Simulation summary

Calculations on ScVAs$_3$I$_3$ [Pm] (+2.4% biaxial strain in (001), no Poisson relaxation) with PBE+D3(BJ) yield a net moment of 0.27 μB per atom.
With PBE, we obtain for CoPtAl$_2$ [P4/mmm] (with the lattice vectors of CoNiAl$_2$) a net moment of 0.18 μB per atom.
Calculations on La$_2$TiVO$_6$ [P4/mmm] with PBE yield a net moment of 0.16 μB per atom.
With PBE+U, we obtain for CaCdFe$_4$O$_8$ [R3m] (with the lattice vectors of CaZnFe$_4$O$_8$) a net moment of 0.71 μB per atom.